Calculated properties

Task: estimate the RPBE + transition-state theory with r2SCAN vibrations result for pentamolybdenum trisilicide (Mo5Si3) in I4/mcm (stoichiometric composition) (remark: the same calculation in r2SCAN missed its lab check on diffusion in compounds; a lower path may exist).
Answer: Arrhenius activation energy at 300 °C of the net-transport (not tracer) diffusivity of whole formula units (in the basal plane) 5.23 eV, log10 of the net-transport (not tracer) diffusivity of whole formula units in cm²/s at 100 °C (in the basal plane) -69.6, log10 of the net-transport (not tracer) diffusivity of whole formula units in cm²/s at 300 °C (in the basal plane) -44.8 and log10 of the net-transport (not tracer) diffusivity of whole formula units in cm²/s at 400 °C (in the basal plane) -38.0

Task: estimate the r2SCAN + transition-state theory with r2SCAN vibrations result for Al2La in Fd-3m (0.2 at.% excess Al) (remark: this method missed its lab check on diffusion in compounds; a lower path may exist).
Answer: Arrhenius activation energy at 300 °C of the net-transport (not tracer) diffusivity of whole formula units 1.71 eV, log10 of the net-transport (not tracer) diffusivity of whole formula units in cm²/s at 100 °C -29.7, log10 of the net-transport (not tracer) diffusivity of whole formula units in cm²/s at 300 °C -21.6, log10 of the net-transport (not tracer) diffusivity of whole formula units in cm²/s at 400 °C -19.3, prefactor of the net-transport (not tracer) diffusivity of whole formula units 3e-07 cm²/s and activation volume of the net-transport (not tracer) diffusivity of whole formula units 0.86 atomic volumes

Task: estimate the r2SCAN + transition-state theory with r2SCAN vibrations result for Ni2Si in Pnma (stoichiometric crystal) (remark: this method missed its lab check on diffusion in compounds; a lower path may exist).
Answer: Arrhenius activation energy at 300 °C of the net-transport (not tracer) diffusivity of whole formula units (along b) 2.84 eV, log10 of the net-transport (not tracer) diffusivity of whole formula units in cm²/s at 100 °C (along b) -40.1, log10 of the net-transport (not tracer) diffusivity of whole formula units in cm²/s at 300 °C (along b) -26.8, log10 of the net-transport (not tracer) diffusivity of whole formula units in cm²/s at 400 °C (along b) -23.0, prefactor of the net-transport (not tracer) diffusivity of whole formula units (along b) 0.02 cm²/s and activation volume of the net-transport (not tracer) diffusivity of whole formula units (along b) 1.30 atomic volumes

Task: estimate the PBEsol + transition-state theory with r2SCAN vibrations result for lanthanum disilicide (LaSi2) in I4_1/amd (0.2 atomic percent excess lanthanum) (remark: the same calculation in r2SCAN missed its lab check on diffusion in compounds; leaves out a mechanism that could be faster; a lower path may exist).
Answer: Arrhenius activation energy at 300 °C of the net-transport (not tracer) diffusivity of whole formula units (along c) 3.13 eV, log10 of the net-transport (not tracer) diffusivity of whole formula units in cm²/s at 100 °C (along c) -48.4, log10 of the net-transport (not tracer) diffusivity of whole formula units in cm²/s at 300 °C (along c) -33.7 and log10 of the net-transport (not tracer) diffusivity of whole formula units in cm²/s at 400 °C (along c) -29.6

Q: What does PBEsol + transition-state theory with r2SCAN vibrations give for hafnium monosilicide (HfSi) in Pnma (0.2 atomic percent excess silicon) (remark: the same calculation in r2SCAN missed its lab check on diffusion in compounds; a lower path may exist)?
A: The Arrhenius activation energy at 300 °C of the net-transport (not tracer) diffusivity of whole formula units (along b) is 4.50 eV, the log10 of the net-transport (not tracer) diffusivity of whole formula units in cm²/s at 100 °C (along b) is -60.9, the log10 of the net-transport (not tracer) diffusivity of whole formula units in cm²/s at 300 °C (along b) is -40.6 and the log10 of the net-transport (not tracer) diffusivity of whole formula units in cm²/s at 400 °C (along b) is -34.6.

Task: estimate the r2SCAN + transition-state theory with r2SCAN vibrations result for NiAl3 in Pnma (0.2 atomic percent excess aluminum) (remark: this method missed its lab check on diffusion in compounds; leaves out a mechanism that could be faster; a lower path may exist).
Answer: Arrhenius activation energy at 300 °C of the net-transport (not tracer) diffusivity of whole formula units (along b) 2.40 eV, log10 of the net-transport (not tracer) diffusivity of whole formula units in cm²/s at 100 °C (along b) -34.3, log10 of the net-transport (not tracer) diffusivity of whole formula units in cm²/s at 300 °C (along b) -23.0, log10 of the net-transport (not tracer) diffusivity of whole formula units in cm²/s at 400 °C (along b) -19.9, prefactor of the net-transport (not tracer) diffusivity of whole formula units (along b) 0.01 cm²/s and activation volume of the net-transport (not tracer) diffusivity of whole formula units (along b) 0.37 atomic volumes

Task: estimate the RPBE + transition-state theory with r2SCAN vibrations result for NiSi in Pnma (stoichiometric crystal) (remark: the same calculation in r2SCAN missed its lab check on diffusion in compounds; a lower path may exist).
Answer: Arrhenius activation energy at 300 °C of the net-transport (not tracer) diffusivity of whole formula units (along b) 3.01 eV, log10 of the net-transport (not tracer) diffusivity of whole formula units in cm²/s at 100 °C (along b) -39.9, log10 of the net-transport (not tracer) diffusivity of whole formula units in cm²/s at 300 °C (along b) -25.8 and log10 of the net-transport (not tracer) diffusivity of whole formula units in cm²/s at 400 °C (along b) -21.8

Q: What does r2SCAN + transition-state theory with r2SCAN vibrations give for trimolybdenum silicide (Mo3Si) in Pm-3n (0.2 atomic percent excess silicon) (remark: this method missed its lab check on diffusion in compounds; a lower path may exist)?
A: The Arrhenius activation energy at 300 °C of the net-transport (not tracer) diffusivity of whole formula units is 3.03 eV, the log10 of the net-transport (not tracer) diffusivity of whole formula units in cm²/s at 100 °C is -45.3, the log10 of the net-transport (not tracer) diffusivity of whole formula units in cm²/s at 300 °C is -31.0, the log10 of the net-transport (not tracer) diffusivity of whole formula units in cm²/s at 400 °C is -27.0, the prefactor of the net-transport (not tracer) diffusivity of whole formula units is 5e-05 cm²/s and the activation volume of the net-transport (not tracer) diffusivity of whole formula units is 0.76 atomic volumes.

Task: estimate the r2SCAN + transition-state theory with r2SCAN vibrations result for AlHf in Cmcm (0.2 atomic percent excess aluminum) (remark: this method missed its lab check on diffusion in compounds; a lower path may exist).
Answer: Arrhenius activation energy at 300 °C of the net-transport (not tracer) diffusivity of whole formula units (along b) 4.27 eV, log10 of the net-transport (not tracer) diffusivity of whole formula units in cm²/s at 100 °C (along b) -60.5, log10 of the net-transport (not tracer) diffusivity of whole formula units in cm²/s at 300 °C (along b) -40.4, log10 of the net-transport (not tracer) diffusivity of whole formula units in cm²/s at 400 °C (along b) -34.8, prefactor of the net-transport (not tracer) diffusivity of whole formula units (along b) 0.001 cm²/s and activation volume of the net-transport (not tracer) diffusivity of whole formula units (along b) 0.92 atomic volumes

Task: estimate the PBEsol + transition-state theory with r2SCAN vibrations result for VSi2 in P6222 (0.2 at.% excess V) (remark: the same calculation in r2SCAN missed its lab check on diffusion in compounds; leaves out a mechanism that could be faster; a lower path may exist).
Answer: Arrhenius activation energy at 300 °C of the net-transport (not tracer) diffusivity of whole formula units (in the basal plane) 5.52 eV, log10 of the net-transport (not tracer) diffusivity of whole formula units in cm²/s at 100 °C (in the basal plane) -75.0, log10 of the net-transport (not tracer) diffusivity of whole formula units in cm²/s at 300 °C (in the basal plane) -49.0 and log10 of the net-transport (not tracer) diffusivity of whole formula units in cm²/s at 400 °C (in the basal plane) -41.8

Task: estimate the RPBE + transition-state theory with r2SCAN vibrations result for dipalladium silicide (Pd2Si) in P-62m (stoichiometric composition) (remark: the same calculation in r2SCAN missed its lab check on diffusion in compounds; the crystal distorts easily, so it may depend on the cell; a lower path may exist).
Answer: Arrhenius activation energy at 300 °C of the net-transport (not tracer) diffusivity of whole formula units (along c) 1.53 eV

Task: estimate the PBEsol + transition-state theory with r2SCAN vibrations result for AlZr in Cmcm (0.2 atomic percent excess zirconium) (remark: the same calculation in r2SCAN missed its lab check on diffusion in compounds; a lower path may exist).
Answer: Arrhenius activation energy at 300 °C of the net-transport (not tracer) diffusivity of whole formula units (along b) 3.83 eV, log10 of the net-transport (not tracer) diffusivity of whole formula units in cm²/s at 100 °C (along b) -53.4, log10 of the net-transport (not tracer) diffusivity of whole formula units in cm²/s at 300 °C (along b) -35.4 and log10 of the net-transport (not tracer) diffusivity of whole formula units in cm²/s at 400 °C (along b) -30.4

Task: estimate the r2SCAN + transition-state theory with r2SCAN vibrations result for calcium monosilicide (CaSi) in Cmcm (0.2 atomic percent excess calcium) (remark: this method missed its lab check on diffusion in compounds; uses lower magnetic states in which it wasn't relaxed; a lower path may exist).
Answer: Arrhenius activation energy at 300 °C of the net-transport (not tracer) diffusivity of whole formula units (along a) 3.29 eV, log10 of the net-transport (not tracer) diffusivity of whole formula units in cm²/s at 100 °C (along a) -47.6, log10 of the net-transport (not tracer) diffusivity of whole formula units in cm²/s at 300 °C (along a) -31.9, log10 of the net-transport (not tracer) diffusivity of whole formula units in cm²/s at 400 °C (along a) -27.6, prefactor of the net-transport (not tracer) diffusivity of whole formula units (along a) 0.001 cm²/s and activation volume of the net-transport (not tracer) diffusivity of whole formula units (along a) -0.57 atomic volumes

Task: estimate the RPBE + transition-state theory with r2SCAN vibrations result for titanium monosilicide (TiSi) in Pnma (0.2 atomic percent excess titanium) (remark: the same calculation in r2SCAN missed its lab check on diffusion in compounds; leaves out a mechanism that could be faster; a lower path may exist).
Answer: Arrhenius activation energy at 300 °C of the net-transport (not tracer) diffusivity of whole formula units (along b) 1.31 eV, log10 of the net-transport (not tracer) diffusivity of whole formula units in cm²/s at 100 °C (along b) -22.8, log10 of the net-transport (not tracer) diffusivity of whole formula units in cm²/s at 300 °C (along b) -16.5 and log10 of the net-transport (not tracer) diffusivity of whole formula units in cm²/s at 400 °C (along b) -14.8

Task: estimate the PBEsol + transition-state theory with r2SCAN vibrations result for ditantalum silicide (Ta2Si) in I4/mcm (0.2 atomic percent excess silicon) (remark: the same calculation in r2SCAN missed its lab check on diffusion in compounds; a lower path may exist).
Answer: Arrhenius activation energy at 300 °C of the net-transport (not tracer) diffusivity of whole formula units (along c) 4.59 eV, log10 of the net-transport (not tracer) diffusivity of whole formula units in cm²/s at 100 °C (along c) -66.2, log10 of the net-transport (not tracer) diffusivity of whole formula units in cm²/s at 300 °C (along c) -44.7 and log10 of the net-transport (not tracer) diffusivity of whole formula units in cm²/s at 400 °C (along c) -38.7

Task: estimate the PBEsol + transition-state theory with r2SCAN vibrations result for ZrSi2 in Cmcm (0.2 at.% excess Zr) (remark: the same calculation in r2SCAN missed its lab check on diffusion in compounds; a lower path may exist).
Answer: Arrhenius activation energy at 300 °C of the net-transport (not tracer) diffusivity of whole formula units (along c) 2.04 eV, log10 of the net-transport (not tracer) diffusivity of whole formula units in cm²/s at 100 °C (along c) -31.5, log10 of the net-transport (not tracer) diffusivity of whole formula units in cm²/s at 300 °C (along c) -21.8 and log10 of the net-transport (not tracer) diffusivity of whole formula units in cm²/s at 400 °C (along c) -19.1

Q: What does r2SCAN + transition-state theory with r2SCAN vibrations give for Al3Pt2 in P-3m1 (0.2 atomic percent excess aluminum) (remark: this method missed its lab check on diffusion in compounds; a lower path may exist)?
A: The Arrhenius activation energy at 300 °C of the net-transport (not tracer) diffusivity of whole formula units (in the basal plane) is 2.80 eV, the log10 of the net-transport (not tracer) diffusivity of whole formula units in cm²/s at 100 °C (in the basal plane) is -41.5, the log10 of the net-transport (not tracer) diffusivity of whole formula units in cm²/s at 300 °C (in the basal plane) is -28.3, the log10 of the net-transport (not tracer) diffusivity of whole formula units in cm²/s at 400 °C (in the basal plane) is -24.7, the prefactor of the net-transport (not tracer) diffusivity of whole formula units (in the basal plane) is 0.0002 cm²/s and the activation volume of the net-transport (not tracer) diffusivity of whole formula units (in the basal plane) is 0.68 atomic volumes.

Task: estimate the PBEsol + transition-state theory with r2SCAN vibrations result for hafnium disilicide (HfSi2) in Cmcm (stoichiometric composition) (remark: the same calculation in r2SCAN missed its lab check on diffusion in compounds; a lower path may exist).
Answer: Arrhenius activation energy at 300 °C of the net-transport (not tracer) diffusivity of whole formula units (along a) 4.24 eV, log10 of the net-transport (not tracer) diffusivity of whole formula units in cm²/s at 100 °C (along a) -57.7, log10 of the net-transport (not tracer) diffusivity of whole formula units in cm²/s at 300 °C (along a) -37.7 and log10 of the net-transport (not tracer) diffusivity of whole formula units in cm²/s at 400 °C (along a) -32.1

Q: What does RPBE + transition-state theory with r2SCAN vibrations give for palladium monosilicide (PdSi) in Pnma (0.2 atomic percent excess silicon) (remark: the same calculation in r2SCAN missed its lab check on diffusion in compounds; a lower path may exist)?
A: The Arrhenius activation energy at 300 °C of the net-transport (not tracer) diffusivity of whole formula units (along a) is 2.13 eV, the log10 of the net-transport (not tracer) diffusivity of whole formula units in cm²/s at 100 °C (along a) is -31.0, the log10 of the net-transport (not tracer) diffusivity of whole formula units in cm²/s at 300 °C (along a) is -20.5 and the log10 of the net-transport (not tracer) diffusivity of whole formula units in cm²/s at 400 °C (along a) is -17.7.

Q: What does RPBE + transition-state theory with r2SCAN vibrations give for iridium monosilicide (IrSi) in Pnma (stoichiometric composition) (remark: the same calculation in r2SCAN missed its lab check on diffusion in compounds; the perfect crystal would probably distort at 0 K; the crystal distorts easily, so it may depend on the cell; may not be converged with the cell's size; a lower path may exist)?
A: The Arrhenius activation energy at 300 °C of the net-transport (not tracer) diffusivity of whole formula units (along b) is 3.50 eV, the log10 of the net-transport (not tracer) diffusivity of whole formula units in cm²/s at 100 °C (along b) is -51.3, the log10 of the net-transport (not tracer) diffusivity of whole formula units in cm²/s at 300 °C (along b) is -34.8 and the log10 of the net-transport (not tracer) diffusivity of whole formula units in cm²/s at 400 °C (along b) is -30.3.